DFT results

At the r2SCAN level, tetragonal Ga3AgBa [I4mm, tetragonal] (remark: without LO-TO splitting) shows a highest zone-center phonon of 169 cm⁻¹.

According to PET-OMAD-S (machine-learned potential), orthorhombic Mn2V3TaTi4 [Amm2, orthorhombic] (+2% uniaxial strain along [100]) has a lowest optical phonon at the zone centre (negative if imaginary) of 23.72 cm⁻¹.